Simulation summary

the 180-degree domain wall lying in (010) in ferroelectric Pca21 HfO2 (model with retained tetragonal pattern and half-cell polar-layer offset, -2% biaxial strain perpendicular to the polarization axis) was studied in HSE06 on r2SCAN+rVV10 geometries (remark: not checked against measurements), where its E_DW equals 397.7 mJ/m² and its wall-migration barrier for the entire wall advancing one step, each O staying in its own cation tetrahedron equals 116.5 mJ/m².
the 180-degree domain wall lying in (110) in ferroelectric Pca21 Hf0.5Zr0.5O2 (with the tetragonal pattern reversed and the polar layers in register, cations ordered in planes that alternate along c) was studied in DFT-r2SCAN (remark: not checked against measurements), where its E_DW equals 178.1 mJ/m², its wall-migration barrier for the entire wall advancing one step, each O staying in its own cation tetrahedron equals 584.5 mJ/m² and its cross-wall polarization change (O staying in its cation tetrahedron) equals 103.7 μC cm⁻².
the 180-degree domain wall lying in (100) in ferroelectric Pca21 ZrO2 (model with retained tetragonal pattern and half-cell polar-layer offset, -2% biaxial strain perpendicular to the polarization axis) was studied in HSE06 on r2SCAN+rVV10 geometries (remark: not checked against measurements; the cell's two walls may interact), where its E_DW equals 379.8 mJ/m².